Computed values

formula & space group & case & theory & result \\
\hline
zinc-blende Sn₀.₅Si₀.₅ & - & -4.5% biaxial strain in the (111) plane & DFT-PBEsol & lattice constant a 5.868 Å; density 4.841 g/cm³; mean distance to the nearest neighbour 2.530 Å; shortest distance from Sn to its first shell of neighbours 2.530 Å; longest distance from Sn to its first shell of neighbours 2.579 Å; strain normal to the (111) plane 2.437 % \\
IrCo3GeSi3 & R3 & at 2.5 GPa & DFT-PBEsol & lattice constant a 6.355 Å; lattice constant c 7.893 Å; density 9.491 g/cm³; mean distance to the nearest neighbour 2.340 Å; shortest distance from Co to its first shell of neighbours 2.328 Å; longest distance from Co to its first shell of neighbours 2.809 Å \\
Sn₃LiO₄ & Cmmm, No. 65 & at 20 GPa & DFT-PBE & lattice constant a 6.630 Å; lattice constant b 9.013 Å; lattice constant c 3.299 Å; density 7.194 g/cm³; mean distance to the nearest neighbour 2.192 Å; mean distance from the Sn site to its 6 nearest neighbours 2.369 Å \\
SnNi₂Nb₈Si & P422, No. 89 & +1.5% biaxial strain in the (110) plane & DFT-PBEsol & lattice constant a 6.260 Å; lattice constant c 5.126 Å; density 8.331 g/cm³; mean distance to the nearest neighbour 2.568 Å; shortest distance from Sn to its first shell of neighbours 2.563 Å; longest distance from Sn to its first shell of neighbours 2.831 Å \\
AlBN₂ & Amm2, No. 38 & - & rVV10 & lattice constant a 6.569 Å; lattice constant b 2.789 Å; lattice constant c 15.01 Å; density 2.383 g/cm³; mean distance to the nearest neighbour 1.564 Å \\
CSi5 & P-6m2 & - & DFT-r2SCAN & lattice constant a 3.576 Å; lattice constant c 18.07 Å; density 2.530 g/cm³; mean distance to the nearest neighbour 2.130 Å; shortest distance from Si to its first shell of neighbours 1.926 Å; longest distance from Si to its first shell of neighbours 2.353 Å \\
Ag₂MgSiTe₄ & I4̄, No. 82 & - & DFT-PBEsol & lattice constant a 6.282 Å; lattice constant c 12.31 Å; density 5.321 g/cm³; mean distance to the nearest neighbour 2.623 Å \\
CuPt-ordered InP₀.₅As₀.₅ & - & +0.5% uniaxial strain along [0001] & DFT-PBE & lattice constant a 4.279 Å; lattice constant c 21.12 Å; density 4.991 g/cm³; mean distance to the nearest neighbour 2.606 Å; shortest distance from P to its first shell of neighbours 2.586 Å; longest distance from P to its first shell of neighbours 2.606 Å \\